Calculated properties

Q: What does PBE give for Hf3Si3N8 (space group C2) (pressure: 10 GPa)?
A: The calculated band gap is 1.75 eV.

Q: What does r2SCAN give for Zr2N (space group P4_2/mnm) (pressure: 4 GPa)?
A: The calculated band gap is 0.00 eV.

Task: estimate the HSE06@PBE result for InGa5P3As3 (space group Cm) (biaxially strained by -2.25% in the (001) plane, cell otherwise fixed).
Answer: calculated band gap 1.60 eV

Q: What does r2SCAN give for NaLiIr2O4 (space group P2/m)?
A: The calculated band gap is 1.74 eV.

Q: What does HSE06@PBE give for cubic CsPbCl3 (space group Pm-3m) (+1.6% biaxial strain in the (001) plane, other dimensions held)?
A: The calculated band gap is 2.89 eV.

Task: estimate the r2SCAN result for Pb2BiNbO6 (space group Amm2).
Answer: calculated band gap 2.15 eV

Q: What does PBE+D3 give for CdHgZn2S4 (space group P3m1) (+1% equibiaxial strain in (0001))?
A: The calculated band gap is 0.73 eV.

Q: What does r2SCAN give for FeSiAs (space group F-43m)?
A: The calculated band gap is 0.00 eV.

Q: What does PBEsol give for NbPdSi2 (space group P2_1/m) (pressure: 6 GPa)?
A: The calculated band gap is 0.00 eV.

Q: What does HSE06 give for ZrTi3O8 (space group P-4m2)?
A: The calculated band gap is 3.57 eV.

Task: estimate the HSE06@PBE result for Al3B3N4P2 (space group Amm2).
Answer: calculated band gap 1.64 eV

Task: estimate the PBEsol result for GeSi2O6 (space group C222) (+1.6% axial strain along [001] at fixed cross-section).
Answer: calculated band gap 4.28 eV

Q: What does PBEsol+U give for ScV2CoH6 (space group Amm2)?
A: The calculated band gap is 0.00 eV.

Task: estimate the LDA result for GeSiO4 (space group Cmmm).
Answer: calculated band gap 3.01 eV

Task: estimate the PW91 result for Ti5WC3 (space group Cm).
Answer: calculated band gap 0.00 eV

Task: estimate the GFN1-xTB (tight binding) result for SnSi3C2Ge2 (space group Cm) (+1% equibiaxial strain in (001)) (remark: doubtful: the gap is so narrow that the bands may be crossed or inverted).
Answer: calculated band gap 0.04 eV